MACE-MPA-0 (machine-learned potential) predicts that an iodine-on-tellurium substitution (site 6 of 7) in ordered Zr₀.₇₅Ti₀.₂₅Se₀.₂₅Te₁.₇₅ [P3m1] (1 in 21) (remark: doubtful: it includes the strain energy of another functional's geometry) has an energy of substitution of -0.41 eV.

HISS gives KCuS (001) [Pnma] (6.2 Å film) an ionization potential (IP) of 4.47 eV.

optPBE-vdW predicts that Ir substituting for Co in Ca2CoCuN2 [Pmmm] (1 in 4) has a calculated gap between the highest occupied and lowest unoccupied levels of 0.000 eV.

DFT-HSE06 gives Sr₃YZn₄ (110) [P4/mmm] (13.2 Å film) a vacuum work function of 2.97 eV.